| compound | symmetry | case | functional | remark | result |
|---|---|---|---|---|---|
| GeSn2Zn3O6 | P4mm | on the lattice of CdSn2Zn3O6 | rev-vdW-DF2 | - | harmonic mean of the directional hole effective masses 0.804 mₑ |
| AuNbN2 | R-3m, #166 | - | PBEsol | - | enthalpy of formation -0.42 eV/atom |
| YInCl6 | C2, #5 | - | r²SCAN+D3(BJ) | - | cell length a 6.621 Å; lattice parameter b 11.45 Å; cell length c 6.318 Å; density 3.080 g cm⁻³; average nearest-neighbour interatomic distance 2.546 Å |
| ZnSiPSb | Cc, #9 | using the ZnSiPAs cell parameters | PBEsol | - | average nearest-neighbour interatomic distance 2.280 Å; average distance from the Sb site to its 4 nearest neighbors 2.497 Å |
| Ta3Ag | Cmmm, #65 | at 8 GPa | EAM (force field) | doubtful: it relaxed to a cell whose proportions differ from the given one's by over 8% | atomic volume 17.4 Å³/atom |
| Ruddlesden–Popper Sr3Ru2O7 | I4/mmm, #139 | (001) in-plane biaxial strain of -2.4% | TPSS | - | magnetic moment per atom 0.28 μB/atom |
| ReTe2Cl12 | P-1, #2 | - | PBEsol+SOC | - | magnetic moment per atom 0.20 μB/atom |
| In4NP2As | Pmm2, #25 | - | PET-MAD-S 1.6 (machine-learned potential) | - | shear modulus (VRH average) 33.89 GPa; Hill-averaged Young's modulus 88.04 GPa; Poisson's ratio νH in the Hill approximation 0.299; hardness (Vickers, empirical estimate) 5.117 GPa; longitudinal sound velocity vl (polycrystalline) 4.663 km/s; transverse wave speed cT in a polycrystalline solid 2.497 km/s |